Formula  Space group  Case  Functional  d(Si–Si) (most elongated Si–Si bond, tensile strain ε = 12.5%) [Å]  d(Si–Si) (most elongated Si–Si bond, tensile strain ε = 15%) [Å]  d(Si–Si) (most elongated Si–Si bond, tensile strain ε = 17.5%) [Å]  d(Si–Si) (most elongated Si–Si bond, tensile strain ε = 20%) [Å]  d(Si–Si) (most elongated Si–Si bond, tensile strain ε = 22.5%) [Å]  d(Si–Si) (most elongated Si–Si bond, tensile strain ε = 25%) [Å]
Si  Fd-3m  in tension along [210], other stresses relaxed  r2SCAN meta-GGA  2.473  2.499  2.525  2.552  2.572  2.593